- SrB12O19 (Pmn21): r²SCAN incompressibility 165 GPa